DFT results

Compound, System, Method, Result
gaseous HfS⁻, "doublet, anion of: hafnium monosulfide", ωB97X-D3(BJ), Hirshfeld charge on the Hf atom -0.33 e; Hirshfeld charge on the S atom -0.67 e; Hirshfeld spin population on the Hf atom 1.01; Hirshfeld spin population on the S atom -0.01
gaseous HfCp2H2, name: bis(cyclopentadienyl)dihydridohafnium, ωB97X-D3(BJ), Hirshfeld charge on the Hf atom 0.41 e; Hirshfeld charge on each cyclopentadienyl ligand -0.01 e; Hirshfeld charge on each lone H on the central Hf -0.20 e